Simulation summary

r2SCAN shifted to the HSE06 gap run on K2Rh2SnO6 [C2/m] finished: refractive index at long wavelengths = 2.06, electronic permittivity = 4.24, refractive index at 589 nm = 2.12, birefringence at long wavelengths = 0.260, birefringence at 589 nm = 0.300, Abbe number = 22
r2SCAN+rVV10 shifted to the HSE06 gap run on CrSb2S4Br [C2/m] finished: refractive index at long wavelengths = 3.11, electronic permittivity = 9.66, refractive index at 589 nm = 3.80, birefringence at long wavelengths = 0.388, birefringence at 589 nm = 0.681, onset of direct absorption at 1 per μm = 2.03 eV
r2SCAN+rVV10 shifted to the HSE06 gap run on C16H12ClN3S [P-1] finished: refractive index at long wavelengths = 1.99, electronic permittivity = 3.95, refractive index at 589 nm = 2.17, birefringence at long wavelengths = 0.796, birefringence at 589 nm = 1.141, onset of direct absorption at 1 per μm = 2.88 eV
r2SCAN shifted to the HSE06 gap run on SrZrO3 [C2/m] finished: refractive index at long wavelengths = 1.90, electronic permittivity = 3.63, refractive index at 589 nm = 1.94, birefringence at long wavelengths = 0.047, birefringence at 589 nm = 0.052, Abbe number = 40
r2SCAN shifted to the HSE06 gap run on K2MgZnP2 [Ibam] finished: refractive index at long wavelengths = 2.53, electronic permittivity = 6.39, refractive index at 589 nm = 2.80, birefringence at long wavelengths = 0.117, birefringence at 589 nm = 0.184, onset of direct absorption at 1 per μm = 2.45 eV
r2SCAN+rVV10 shifted to the HSE06 gap run on Cs2SiBrCl5 [I4mm] finished: refractive index at long wavelengths = 1.75, electronic permittivity = 3.06, refractive index at 589 nm = 1.77, birefringence at long wavelengths = 0.018, birefringence at 589 nm = 0.021, Abbe number = 43
r2SCAN+rVV10 shifted to the HSE06 gap run on Hg3OCl2 [P-1] finished: refractive index at long wavelengths = 2.18, electronic permittivity = 4.76, refractive index at 589 nm = 2.32, birefringence at long wavelengths = 0.401, birefringence at 589 nm = 0.514, Abbe number = 9.9
r2SCAN+U+rVV10 shifted to the HSE06 gap run on Rb2FeSnCl6 [Immm] finished: refractive index at long wavelengths = 1.89, electronic permittivity = 3.59, refractive index at 589 nm = 1.97, Abbe number = 14, onset of direct absorption at 1 per μm = 3.31 eV, computed onset above band gap = 0.21 eV
r2SCAN+rVV10 shifted to the HSE06 gap run on C6H10S [C2/c] finished: refractive index at long wavelengths = 1.72, electronic permittivity = 2.95, refractive index at 589 nm = 1.75, birefringence at long wavelengths = 0.250, birefringence at 589 nm = 0.283, Abbe number = 30
r2SCAN shifted to the HSE06 gap run on YCu2InO4 [P-3m1] finished: refractive index at long wavelengths = 2.05, electronic permittivity = 4.21, refractive index at 589 nm = 2.12, birefringence at long wavelengths = 0.142, birefringence at 589 nm = 0.179, onset of direct absorption at 1 per μm = 3.07 eV
r2SCAN+rVV10 shifted to the HSE06 gap run on FrAuCl4 [C2/c] finished: refractive index at long wavelengths = 1.92, electronic permittivity = 3.67, refractive index at 589 nm = 2.00, birefringence at long wavelengths = 0.256, birefringence at 589 nm = 0.324, Abbe number = 12
r2SCAN shifted to the HSE06 gap run on KZn4P3 [R-3m] finished: refractive index at long wavelengths = 3.02, electronic permittivity = 9.12, refractive index at 589 nm = 3.57, birefringence at long wavelengths = 0.161, birefringence at 589 nm = 0.326, onset of direct absorption at 1 per μm = 2.21 eV
r2SCAN shifted to the HSE06 gap run on K2UPuO6 [Fm-3m] finished: refractive index at long wavelengths = 2.05, electronic permittivity = 4.20, refractive index at 589 nm = 2.12, Abbe number = 18, onset of direct absorption at 1 per μm = 3.37 eV, computed onset above band gap = 0.49 eV
r2SCAN shifted to the HSE06 gap run on Cs4(HSeO4)(HSO4)3 [P1] finished: refractive index at long wavelengths = 1.55, electronic permittivity = 2.40, refractive index at 589 nm = 1.56, birefringence at long wavelengths = 0.036, birefringence at 589 nm = 0.037, Abbe number = 74
r2SCAN shifted to the HSE06 gap run on LiNpMo2O8 [C2] finished: refractive index at long wavelengths = 2.39, electronic permittivity = 5.73, refractive index at 589 nm = 2.34, birefringence at long wavelengths = 0.215, birefringence at 589 nm = 0.644, onset of direct absorption at 1 per μm = 1.67 eV
r2SCAN shifted to the HSE06 gap run on Ag2S [P4/nmm] finished: refractive index at long wavelengths = 2.67, electronic permittivity = 7.12, refractive index at 589 nm = 3.05, birefringence at long wavelengths = 0.272, birefringence at 589 nm = 0.536, onset of direct absorption at 1 per μm = 2.33 eV [observed: Ag2S (P21/c): refractive index 3.55 (at 589 nm)]
r2SCAN+rVV10 shifted to the HSE06 gap run on Er2PoS2 [Immm] finished: refractive index at long wavelengths = 2.61, electronic permittivity = 6.81, refractive index at 589 nm = 2.95, birefringence at long wavelengths = 0.375, birefringence at 589 nm = 0.638, onset of direct absorption at 1 per μm = 2.45 eV
r2SCAN shifted to the HSE06 gap run on Na3LiZn2H8 [P-3m1] finished: refractive index at long wavelengths = 1.82, electronic permittivity = 3.32, refractive index at 589 nm = 1.87, birefringence at long wavelengths = 0.017, birefringence at 589 nm = 0.020, Abbe number = 22
r2SCAN+U+rVV10 shifted to the HSE06 gap run on KCaCo2Cl8 [P-1] finished: refractive index at long wavelengths = 2.94, electronic permittivity = 8.67, refractive index at 589 nm = 1.57, birefringence at long wavelengths = 2.174, birefringence at 589 nm = 0.363, onset of direct absorption at 1 per μm = 0.43 eV
r2SCAN+rVV10 shifted to the HSE06 gap run on CeSe2I2 [C2/m] finished: refractive index at long wavelengths = 2.55, electronic permittivity = 6.49, refractive index at 589 nm = 2.76, birefringence at long wavelengths = 0.203, birefringence at 589 nm = 1.025, onset of direct absorption at 1 per μm = 1.64 eV
r2SCAN+U shifted to the HSE06 gap run on K2Co(SeO3)2 [C2/m] finished: refractive index at long wavelengths = 1.79, electronic permittivity = 3.21, refractive index at 589 nm = 1.82, birefringence at long wavelengths = 0.166, birefringence at 589 nm = 0.180, Abbe number = 41
r2SCAN shifted to the HSE06 gap run on NaCuScCl6 [C2] finished: refractive index at long wavelengths = 1.77, electronic permittivity = 3.15, refractive index at 589 nm = 1.82, birefringence at long wavelengths = 0.131, birefringence at 589 nm = 0.160, Abbe number = 22
r2SCAN+U shifted to the HSE06 gap run on Sr2Fe2O5 [Pbcm] finished: refractive index at long wavelengths = 2.04, electronic permittivity = 4.15, refractive index at 589 nm = 2.12, birefringence at long wavelengths = 0.042, birefringence at 589 nm = 0.049, Abbe number = 17
r2SCAN shifted to the HSE06 gap run on LiBaLaS3 [Pnma] finished: refractive index at long wavelengths = 2.31, electronic permittivity = 5.33, refractive index at 589 nm = 2.43, birefringence at long wavelengths = 0.021, birefringence at 589 nm = 0.030, onset of direct absorption at 1 per μm = 3.24 eV